Crystal & Space group & Case & Method & Remark & Result \\
\hline
Na2MgI4 & Cmmm & - & r²SCAN0 & - & theoretical energy gap 5.55 eV \\
Nb4W2RuCu & R-3m & - & HSE06 hybrid DFT & - & theoretical energy gap 0.00 eV \\
PbBi2ZrO6 & R3 & - & HSE06 hybrid DFT & - & volume per atom 16.1 Å3/atom \\
In2Al4As3P3 & P3m1 & - & r²SCANh & - & theoretical energy gap 1.62 eV \\
U2PtC2 & I4/mmm & - & r2SCAN meta-GGA & doubtful & K0 156 GPa \\
Zr10CrW & P-1 & +1.6% biaxial strain in the (001) plane & HISS & - & theoretical energy gap 0.00 eV \\
In3Ga4Sb4As3 & R3m & +3.6% biaxial strain in the (0001) plane, other dimensions held & SG4 & - & energy relative to the unstrained structure 25.21 meV/atom; mean biaxial stress (tension positive) 3.710 GPa \\
ordered K2LiAl0.5Ga0.5P2 & I222 & +0.75% biaxial strain in the (001) plane & r2SCAN meta-GGA & - & theoretical Eg^dir 2.267 eV \\
CSe2 & P6_3/mmc & - & RPA@r²SCAN & - & relative total energy (Cmce phase taken as zero) 1005 meV/atom \\
ordered MgAs0.5P3.5 & P1 & -1% uniaxial strain along [001] & B3LYP & - & theoretical Eg^dir 1.778 eV \\
C12H4F4I2O2 & P-1 & - & r²SCAN+D3(BJ) & - & K0 10 GPa \\
AcFeO6Br & P312 & - & DFT (PBEsol) & doubtful & heat of formation -1.38 eV/atom \\
Eu2Au4AgSn3 & P-4m2 & - & DFT (PBEsol) & - & theoretical energy gap 0.00 eV \\
Na5AgAs2S8 & Pm & +0.75% uniaxial strain along [010] & r2SCAN meta-GGA & doubtful & directional harmonic mean hole mass ⟨1/mh*⟩⁻¹ 3.043 m0 \\
Sn3ZrS3Se5 & P3m1 & - & r²SCAN+rVV10 & - & electron band mass 0.50 m0 \\
C40 TaSi2 & - & - & DFT (PBEsol) & - & mean density of states in a window of roughly ±0.2 eV centred on EF 0.369 states/eV per atom \\